Zr6C3N2 (C2/m), (1 1 0) slab, 14.1 Å thick | SG4 (remark: doubtful: it includes the strain energy of another functional's geometry) | surface energy: 2.7 J/m2
MgCaF4, (001) surface slab, ~8 Å thick, indexed on the ordered crystal's axes | PBEsol | computed smallest direct gap: 6.103 eV